DFT results

bare Ru(0001) versus amorphous HfO2 with 6.7 OH per nm², initial uptake of HfCl4 after the inhibitor trimethylamine (100 Pa; a layer with a one-molecule gap in each cell wherever it stays), precursor at 10 Pa / transition-state theory on optB88-vdW//r²SCAN+rVV10 (no better than guessing on published processes) (remark: r2SCAN+rVV10 missed its lab check on sticking probabilities; first steps on ideal surfaces, not a film's selectivity; one patch of a glass that a learned potential made; the limits are for a further step that takes 1 s or no time; this approach missed its lab check on selectivity; uptake on HfO2 may be too high; uptake on Ru(0001) may be too high) / lower limit of log10 of the uptake rate on Ru(0001) over that on HfO2 (350 °C) -3.0 / upper limit of log10 of the uptake rate on Ru(0001) over that on HfO2 (350 °C) 0.0